Simulation summary

According to r²SCAN, ZrMnP (space group Pnma) (remark: metallic, and in good metals electrons carry most of the heat) has a κe at room temperature (Wiedemann–Franz, PBEsol) of 8.5 W m-1 K-1, a Pugh's ratio B/G of 1.43, a longitudinal sound velocity of 6.82 km/s, a transverse sound velocity of 4.10 km/s, an average sound velocity of 4.54 km/s, a Debye temperature θD of 550 K and a κ_min of 1.4 W m-1 K-1.

According to r²SCAN, Ge₂Ni₃Sr (space group P6₃/mmc) (remark: metallic, and in good metals electrons carry most of the heat) has a carrier thermal conductivity at room temperature according to the Wiedemann–Franz law of 58 W m-1 K-1, a Pugh's ratio B/G of 2.60, a longitudinal sound velocity of 4.72 km/s, a transverse sound velocity of 2.38 km/s, an average sound velocity of 2.67 km/s, a Debye temperature θD of 311 K and a κ_min of 0.81 W m-1 K-1.

According to r²SCAN, RhW (space group P4/mmm) (remark: metallic, and in good metals electrons carry most of the heat) has a carrier thermal conductivity at room temperature according to the Wiedemann–Franz law of 100 W m-1 K-1, a Pugh's ratio B/G of 1.89, a longitudinal sound velocity of 5.77 km/s, a transverse sound velocity of 3.21 km/s, an average sound velocity of 3.58 km/s, a Debye temperature θD of 436 K and a κ_min of 1.1 W m-1 K-1.

According to r²SCAN, Ca₂Ni₃Sn (space group R3̄m) (remark: metallic, and in good metals electrons carry most of the heat) has a carrier thermal conductivity at room temperature according to the Wiedemann–Franz law of 26 W m-1 K-1, a Pugh's ratio B/G of 2.40, a longitudinal sound velocity of 4.82 km/s, a transverse sound velocity of 2.50 km/s, an average sound velocity of 2.80 km/s, a Debye temperature θD of 320 K and a κ_min of 0.81 W m-1 K-1.